Computed values

We ran DFT (PBEsol) on Sc4IrAu (P4/mmm) (on the lattice of Ti4IrAu) and found that its nearest-neighbor distance averaged over all atoms is 2.683 Å and its average distance from the Sc site to the atoms in its nearest-neighbour shell is 2.873 Å.